Simulation summary

Formula  Symmetry  Theory  Lowest zone-center optical phonon frequency (negative if imaginary) [cm⁻¹]
GeSi3C4  No. 156  PET-OMAD-S (machine-learned potential)  143.7
BaSr2Nb3O9  No. 123  SevenNet-0 (machine-learned potential)  56.86